Simulation summary

Within DFT-PBE, CrMoN2 [P-3m1] (P-3m1 order with 62% unlike pairs) (remark: doubtful: the cells may differ in a second way, such as a distortion that only some of them made, so their differences needn't come from the stated change) is found to have an enthalpy of formation of -0.44 eV per atom.
Within DFT-PBEsol, an atomically thin sheet of HfSnS2Se2 (strained +1.6% along both in-plane axes) is found to have a calculated energy gap of 0.00 eV.